Compound & Symmetry & Case & Functional & Remark & Electronic DOS in a window of about ±0.4 eV centered on the Fermi energy [states/eV per atom] & Spin polarization around the Fermi energy [%] & Total magnetization of the cell [μB] & Highest spin moment of any atom [μB] \\
\hline
Cr2MnTeO8 & Cmmm & neutral Te-on-Cr antisite defect, 24-atom cell & DFT (PBEsol) & not the ground state & 0.307 & 45.92 & 12.37 & 2.220 \\